[PBEsol+D3(BJ)] monoclinic ordered MgBr0.5Cl1.5 (C2/m, No. 12), atomically thin sheet, 1-layer slab: electron affinity = 2.38 eV